DFT results

formula  space group  case  method  remark  result  measured
Nd2Ir2O7  Fd-3m  +3% biaxial strain in the (001) plane  DFT-PBE  -  V/N 13.2 Å^3/atom  -
beta-Co  -  -  DFT-PBE  -  total magnetic moment per atom 1.64 μ_B/atom  saturation moment per atom 1.7 μB (fcc, approximate value)
PbCd3Te4  R3m  -  optB88-vdW  -  calculated band gap E_g 0.82 eV  -
HfS₂Te₂W  P6̄m2  -  rev-vdW-DF2  -  V/N 23.4 Å^3/atom  -
In₄S₂SeTe  P3m1  -  PBE+D3(BJ)  -  formation enthalpy -0.47 eV per atom  -
CdMgO₃Zn  P3m1  -  MACE-MPA-0 (machine-learned potential)  -  elastic stiffness coefficient c44 53.62 GPa; Hill-averaged Poisson ratio 0.323; polycrystalline P-wave velocity 5.987 km s⁻¹; transverse wave speed c_T in a polycrystalline solid 3.060 km s⁻¹; Debye characteristic temperature from elastic data 457.7 K  -
Cu2NF  P-4m2  -  DFT-PBEsol  without LO-TO splitting  maximum zone-center phonon frequency (no LO-TO splitting) 675 cm^-1  -
GeSi₇  Amm2  -  DFT-r2SCAN  -  formation enthalpy 0.00 eV per atom  -